- gas-phase dissociation MoF5(NHMe)⁺ → MoF5⁺ + NHMe: ωB97M-V//ωB97X-D3(BJ) (remark: not checked against measurements; the ion is at best metastable) reaction energy for dissociation at 0 K 2.50 eV
- Ir (space group Fm-3m, #225), cadmium on the iridium sublattice at the γ_us configuration for (111) slip by 1/6[11-2]: r2SCAN Q_Bader(Cd), site nearest the fault plane 0.61 e, nearest-neighbor distance of Cd on the site nearest the fault plane 2.725 Å, Bader charge of Cd far from the fault 0.62 e, Cd nearest-neighbour distance far from the fault plane 2.761 Å, V_rel (far from the fault) 3.9 Å3
- 4H-SiC(0001), with one OH on each top Si atom, ordered monolayer of the silanetriol C8H20O3Si (O-H* + R-Si(OH)3 → O-Si(OH)2R* + H2O, R = octyl), 4.07 × 10¹⁴ molecules/cm², 1 per cell: rev-vdW-DF2 (remark: on the hexagonally stacked one of this polytype's two terraces; the silanes aren't cross-linked) number of gauche defects in the tails 0 per cell, average number of bonds to the surface 1 per molecule, adsorbate–surface Si–O bond length 1.65 Å
- the gas-phase dissociative ionization e⁻ + HfCl(OH)3 → Hf(OH)3⁺ + Cl + 2 e⁻: PBE0-D3(BJ)//ωB97X-D3(BJ) (remark: not checked against measurements) thermochemical reaction threshold ΔE(0 K) 11.72 eV
- O interstitial in 1:4:1 (In:Ga:Zn) amorphous In-Ga-Zn oxide, site hosting a peroxo group at defect charge 0, each O bound to two Ga (1.95, 2.09 Å for one and 1.92, 1.96 Å for the other), Fermi level at the bottom of the conduction band, with respect to 1/2 O2: DD-PBE0 (remark: a learned potential made the glass; not checked against measurements, and a related check on crystals missed; a single hole may be bound too weakly; one site in one model) energy required to form the defect in charge state -1 -0.51 eV
- gaseous CoCl: ωB97X-D3(BJ) μ 5.57 D
- gas-phase reaction CoCl2(NHMe2) → CoCl2 + HNMe2: CCSD(T)//PBE0-D3(BJ) enthalpy of bond dissociation at 298 K 135.4 kJ/mol
- Si30B8O72 model of borosilicate glass with four B for every 15 Si, reaction B-O + H2O → B-OH + H-O of one molecule with one B-O bond, at one B–O–B linkage of 130°, 1.37 Å breaking bond selected for a low-energy final state, target B bonded to 3 O, leaving O to 2 B: rev-vdW-DF2 on r²SCAN+rVV10 geometries (remark: not checked against measurements; the glass is a bond-switching model) ΔE(free molecule + empty glass → pre-reaction complex) -0.44 eV
- reaction [RhCl(CO)2]2(g) + SiHCl3(g) + 2 H2(g) → Rh2Si(s) + 4 CO(g) + 5 HCl(g): CCSD(T) with measured sublimation enthalpies and rev-vdW-DF2's formation energy of the solid ΔH_rxn(298 K) 1.74 eV
- cubic diamond (C), interstitial Zn atom (Zn(i)), defect conc. 1E20/cm³, charge 0: HSE06 (partly with r²SCAN force constants) + T-matrix and Boltzmann transport (remark: the same calculation in r2SCAN missed its lab check; from a small supercell, whose images affect the defect strongly) phonon thermal conductivity k_ph at room temperature for a Casimir length of 20 nm 57.3 W m⁻¹ K⁻¹, phonon thermal conductivity k_ph at room temperature for a Casimir length of 100 nm 134 W m⁻¹ K⁻¹, phonon thermal conductivity k_ph at room temperature for a Casimir length of 1000 nm 224 W m⁻¹ K⁻¹
- SiH2SiH2 on Si-terminated CoSi2(111): optB88-vdW//rev-vdW-DF2 (remark: the same calculation in rev-vdW-DF2 missed its lab check; a bond is so stretched that an adsorbate may be little more than its pieces; some starts fell apart, so it may be short-lived) formation energy w.r.t. SiH4(g) + H2(g) -1.28 eV
- clean β-Si3N4(0001) slab, Cl atom (in ClH2Si; bonded to Si, and to Si of the surface) of reacted SiH2Cl2 (split into ClH2Si (on N and Si) and Cl (on Si)), coverage 0.67 × 10¹⁴ cm⁻²: r²SCAN+rVV10 (remark: the surface is metastable, as it has a lower form; other products may be lower) chlorine–silicon bond length 2.17 Å, adsorbate–surface Cl–Si bond length 2.30 Å, vertical position with respect to the top non-H surface atom prior to adsorption 1.7 Å
- gas-phase ion-pair formation e⁻ + ZrCl3(Me-amd) → ZrCl2(Me-amd)⁺ + Cl⁻ + e⁻, Me-amd: N,N'-dimethylacetamidinato: B2GP-PLYP-D3(BJ)//ωB97X-D3(BJ) (remark: not checked against measurements) thermochemical reaction threshold ΔE(0 K) 7.09 eV
- O-site N dopant in amorphous InGaZnO (In/Ga/Zn = 3/1/1), in place of O that had bonds to Ga (1.86 Å), Zn (2.06 Å) and In (2.34 and 2.48 Å), n-type limit (E_F at CBM), ½N2 and ½O2 reservoirs: HISS (remark: a learned potential made the glass; not checked against measurements, and a related check on crystals missed; a single hole may be bound too weakly; one site in one model) energy required to form the defect in charge state 0 4.76 eV
- hexagonal GaN, N antisite on the Ga site (NGa), charge -1, spin 1/2, about Cs symmetry, nucleus: Ga with 4 N at 1.86 to 1.97 Å, 3.45 Å from the atom with the most spin: PBEsol on HSE06 geometries ⁶⁹Ga quadrupole coupling constant -25.2 MHz, site spin magnetisation (Voronoi-cell integration) 0.002 electrons
- a-SiCN:H with 21 at.% H (modeled as Si46N32C26H28), one CO molecule: transition-state theory on r²SCAN+rVV10 (remark: not checked against measurements; the glass is a bond-switching model; for the intact gas, which may also react with the glass; may be too low, as a cell with no path isn't counted; uncertain by an order of magnitude or more; a real film may be far more permeable; in some cells the gas reacts beyond the saddle) 3-cell median of log₁₀ permeability at 25 °C in the dilute limit, with permeability in mol·m/(m²·s·Pa) -40.3, 3-cell median of log₁₀ permeability at 200 °C in the dilute limit, with permeability in mol·m/(m²·s·Pa) -31.3, 3-cell median of log₁₀ permeability at 400 °C in the dilute limit, with permeability in mol·m/(m²·s·Pa) -26.6
- c-Si, C–Zn complex (CSi–ZnSi), charge 0, spin 1, about C3v symmetry, nucleus: Si with 4 Si at 2.36 to 2.37 Å, 3.85 Å from the atom with the most spin, mean of 3 alike: DD-PBE0 on HSE06 geometries (remark: the isotropic part lacks core polarization) ²⁹Si isotropic hf coupling (A_xx + A_yy + A_zz)/3 -3.80 MHz, axial spin-dipolar term b of the ²⁹Si A-tensor (A∥ = a_iso + 2b) -1.63 MHz
- diffusion of the Si self-interstitial along the (103)[010] symmetric tilt grain boundary in C11b MoSi2: RPBE (remark: not checked against measurements) point-defect segregation energy from bulk MoSi2 (negative if exothermic) -0.78 eV
- HfCo2Si2 (space group I4/mmm), r2SCAN structure: PBEsol + Boltzmann transport with a constant mean free path (remark: the same calculation in r2SCAN missed its lab check) n_H(295 K) from the magnitude of the mean Hall coefficient 40.6 ×10²² cm⁻³, Hall mobility per nm of mean free path at 295 K 0.126 cm² V⁻¹ s⁻¹
- polar orthorhombic (Pca21) Hf0.5Zr0.5O2 with Sc on 6.25% of the cation sites and compensating vacancies on 1.56% of the O sites, (111) film, ε_xx = ε_yy = 0%, single SQS cell (Hf15Zr15Sc2O63): r²SCAN+rVV10 Q_Bader(Sc), mean 2.12 e, Q_Bader(Hf), mean 2.73 e, Q_Bader(Zr), mean 2.69 e, Q_Bader(O), mean -1.36 e
- wurtzite AlN, B–H complex (B(Al)–H(i)), in the q = +1 charge state: r2SCAN q_Bader(Al) averaged over 2 atoms 3.2 Å from the defect center 2.40 e, q_Bader(Al) averaged over 2 atoms 3.4 Å from the defect center 2.40 e
- amorphous HfO2 with 6.7 OH per nm², reaction AlMe3 → AlMe2* + Me* (AlMe3 = trimethylaluminium), 1.19 nm² cell: optB88-vdW//r²SCAN+rVV10 (remark: r2SCAN+rVV10 missed its lab check on barriers; one patch of a glass that a learned potential made) E_TS − E_IS, with the adsorbed state as initial state (IS) 0.61 eV, energy of the transition state with respect to the separated reactants -0.98 eV
- amorphous In-Ga-Zn oxide (In:Ga:Zn = 5:1:3), Zn atom (bonded to 4 O; 2.94 Å from the defect) at interstitial H (charge -1; as H on metal; nearest metals Zn at 1.7 Å, Ga at 1.7 Å, Zn at 2.8 Å, Zn at 2.9 Å and Ga at 3.1 Å): LAK on r²SCAN geometries (remark: such values missed their lab check; a learned potential made the glass; usually not the lowest form at this charge; includes a lasting rearrangement of the glass) ⁶⁷Zn quadrupole coupling constant (C_Q) -23.2 MHz
- B2 ScAg (space group Pm-3m): r²SCAN + spin-orbit coupling (remark: not checked against measurements) Fermi surface area (both spin channels included) 30.7 Å⁻², Fermi velocity averaged over the Fermi surface 5.78 ×10⁵ m/s, g(E_F), electronic density of states per atom at the Fermi level 0.689 states/(eV atom)
- aqueous conversion of [Ce(HO2)2(H2O)5]⁺ (distorted tricapped trigonal prismatic, doublet, ligand bound by 2 O and 2 OH, protonated at coordinated O ×2) to [Ce(HO2)2(H2O)5]⁺ (dodecahedral, doublet, ligand bound by 2 O and 1 OH, protonated at O and coordinated O), ligand, in any protonation state: peroxide: ωB97M-V/SMD//B3LYP-D4 with no outer waters (remark: not checked against measurements) standard Gibbs free energy change at 25 °C 11.5 kJ/mol
- Si4O5N2 layer on the (001) surface of silicon, Si atom (bonded to 1 H at 1.50 Å, 3 O at 1.73 to 1.76 Å and 1 N at 1.82 Å; bonded to the added H; 3.1 Å into the amorphous Si4O5N2 from the interface) at interstitial H (charge -1; 4.2 Å into the amorphous Si4O5N2 from the interface) in a stack: PBEsol ΔSCF on HSE06 geometries (remark: atoms' shifts narrowly missed their lab check; one small model of the interface; the frozen core made Si's shifts 12% too large in test molecules; includes this model's interface dipole) ΔBE(Si 2p) vs. the interior mean of defect-free Si 2.10 eV, initial-state (IS) core-level shift ΔE_IS of Si 2p, with the mean binding energy inside the defect-free silicon taken as zero 0.44 eV, Si 2p final-state shift, referenced to the mean peak position in the interior of the pristine Si 1.66 eV
- In-Ga-Zn oxide (amorphous, 1:1:4 metal atomic ratio), Zn atom (neighbours O at 1.87, 1.97 and 1.97 Å; H at 1.68 Å; nearest metal In at 2.66 Å; 1.68 Å from the defect) at interstitial H (charge -1; as H on metal; nearest metals Zn at 1.7 Å, In at 1.8 Å, Zn at 2.6 Å, Ga at 3.2 Å and Zn at 3.2 Å): r²SCAN ΔSCF (remark: not checked against measurements; a learned potential made the glass; usually not the lowest form at this charge; without the cell's charged background, about 0.2 eV higher per unit of positive charge) Zn 2p chemical shift in binding energy, referenced to the average of all Zn sites in the defect-free film 0.10 eV
- AlN (wurtzite), Fe content 4.17% of cation sites, fully relaxed, single Al46Fe2N48 SQS: HSE06 κ_⊥ (static, perpendicular to c, fixed strain) 7.93, static dielectric tensor component ε_33 at fixed strain 9.39
- a 6-atom Re cluster on W(110), lowest form found, unreacted with the surface: PBEsol (remark: the same calculation in r2SCAN+rVV10 missed its lab check) E_b = [n E_adatom/slab − E_cluster/slab − (n − 1) E_slab]/n 0.34 eV, E_(N−1) + E_1 − E_N (adsorbed clusters and isolated adatom) 0.68 eV, formation energy per atom with respect to bulk metal 0.82 eV, average energy per atom needed to remove all atoms of the cluster from the surface to vacuum as free atoms 7.96 eV, fragmentation energy into adsorbed clusters of 4 and 2 atoms 1.09 eV, fragmentation energy into adsorbed clusters of 3 and 3 atoms 1.31 eV
- ZrO2 in the tetragonal P42/nmc structure with Ta replacing 12.5% of the cations and N replacing 6.25% of the anions, fully relaxed, single Zr28Ta4O60N4 SQS: r²SCAN+rVV10 (remark: not checked against measurements) shortest cell edge in the pseudocubic setting 5.076 Å, intermediate axis length of the pseudocubic unit cell 5.080 Å, longest pseudocubic lattice constant 5.239 Å
- Zr-Ir compound Zr5Ir3 (space group P63/mcm, #193), structure optimized with r2SCAN: r²SCAN + Boltzmann transport with a constant mean free path (remark: not checked against measurements) transverse orbital magnetoresistance Δρ/ρ at Bλ = 100 T nm (averaged over three axes) 5.2 %, transverse orbital magnetoresistance Δρ/ρ at Bλ = 1000 T nm (averaged over three axes) 99 %, longitudinal Lorentz-force magnetoresistance Δρ/ρ_0 (three-axis mean, B × mean free path = 100 T nm) 2.8 %, longitudinal Lorentz-force magnetoresistance Δρ/ρ_0 (three-axis mean, B × mean free path = 1000 T nm) 36 %
- GaN (wurtzite), Lu content 33.3% of cation sites, (0001) film, ε_xx = ε_yy = -3%, single SQS cell (Ga32Lu16N48): r²SCAN+rVV10 effective coordination number (ECN) of Ga 4.0, mean bond length around Ga 1.947 Å, effective coordination number (ECN) of Lu 4.0, mean bond length around Lu 2.145 Å, effective coordination number (ECN) of N 3.7, mean bond length around N 1.990 Å